With AM05, we obtain for W2MoAl in Ama2 a DOS within ~0.2 eV of E_F of 0.430 states/eV per atom. With MVS, we obtain for CoCu2In2 in P3m1 (at 16 GPa) a DOS within ~0.2 eV of E_F of 0.632 states/eV per atom and a highest spin magnetic moment among all atomic sites of 1.156 Bohr magnetons. Calculations on HfTa2Zr3N6 in P-6m2 with HSE06 yield a formation enthalpy of -1.6 eV/atom. With r2SCAN+SOC, we obtain for Y2PdAg in P4/mmm (-1% biaxial strain in the (110) plane) a volume per atom of 22 Å^3/atom. Calculations on Ag2CdSiSSe3 in Cm with r2SCANh yield a theoretical minimum direct band gap of 1.612 eV. With PBEsol, we obtain for Lu4C3 in I-43d a volume per atom of 15 Å^3/atom. With PBEsol, we obtain for Na2HgGeSSe3 in Cm a Hill shear modulus of 9.52 GPa, an aggregate Young's modulus Y (VRH) of 25.70 GPa, a highest zone-center phonon frequency of the computed cell of 351.9 cm-1, a Voigt-Reuss-Hill Poisson ratio ν_VRH of 0.349, a polycrystalline longitudinal elastic wave velocity v_l of 2.914 km s⁻¹ and an aggregate shear-wave velocity V_S of 1.402 km s⁻¹. With PBE0-1/3, we obtain for SrSnTeO6 in P312 a single-crystal elastic constant C33 of 108.2 GPa, a single-crystal elastic constant C44 of 40.87 GPa, a Voigt-Reuss-Hill Poisson ratio ν_VRH of 0.289, a polycrystalline longitudinal elastic wave velocity v_l of 5.564 km s⁻¹, an aggregate shear-wave velocity V_S of 3.030 km s⁻¹ and a Debye temperature derived from elastic moduli of 413.4 K. Calculations on Be4ZnCdSe6 in P1 with PBEsol yield an electron effective mass of 0.38 mₑ. With vdW-DF-cx, we obtain for VSi4C5 in P3m1 a theoretical energy gap of 0.0 eV. Calculations on SrGa4 in I4/mmm with r2SCAN+rVV10 yield a formation enthalpy of -0.5 eV/atom. With DD-RSH-CAM, we obtain for Hf2SnTiO8 in Cmm2 a theoretical energy gap of 5.4 eV. Calculations on TiIrZn2 in F-43m with PET-MAD-S 1.6 (machine-learned potential) yield a wavenumber of the lowest-lying optical phonon at the Brillouin zone centre (negative if imaginary) of 119.5 cm-1. Calculations on ScAgCuCd in F-43m (on the lattice of ScAgCuIn) with HSE06 yield a DOS within ~0.2 eV of E_F of 0.518 states/eV per atom and a ⟨v_F⟩ of 6.207 10⁵ m/s. Calculations on CdI2-type TiTe2 with rVV10 yield a wavenumber of the lowest-lying optical phonon at the Brillouin zone centre (negative if imaginary) of 95.19 cm-1. Calculations on KAgTe in P6_3/mmc with PBEsol yield a wavenumber of the lowest-lying optical phonon at the Brillouin zone centre (negative if imaginary) of 36.55 cm-1. Calculations on In2AlGaS4 in I-42m with LDA yield a wavenumber of the lowest-lying optical phonon at the Brillouin zone centre (negative if imaginary) of -61.08 cm-1. With MACE-MPA-0 (machine-learned potential), we obtain for CsKAsH in P3m1 a formation enthalpy of -0.3 eV/atom. With vdW-DF3-opt2, we obtain for CsRhSe2 in R-3m a theoretical minimum direct band gap of 0.918 eV. Calculations on TiHfCAs in P-6m2 with SCAN yield a DOS within ~0.2 eV of E_F of 0.599 states/eV per atom. Calculations on GeGa2Te4 in R-3m with LDA yield a single-crystal elastic constant C33 of 40.04 GPa, a single-crystal elastic constant C44 of 6.83 GPa, a Voigt-Reuss-Hill Poisson ratio ν_VRH of 0.356, a polycrystalline longitudinal elastic wave velocity v_l of 2.932 km s⁻¹, an aggregate shear-wave velocity V_S of 1.385 km s⁻¹ and a Debye temperature derived from elastic moduli of 156.7 K. With GW (G0W0@HSE06), we obtain for LiHfPtTl in F-43m a theoretical minimum direct band gap of 2.267 eV. With PET-OMat-S (machine-learned potential), we obtain for MoVIr2 in P4/mmm a wavenumber of the lowest-lying optical phonon at the Brillouin zone centre (negative if imaginary) of 90.23 cm-1. Calculations on Cs2TeBr3Cl3 in Cm with MACE-MPA-0 (machine-learned potential) yield a formation enthalpy of -1.4 eV/atom.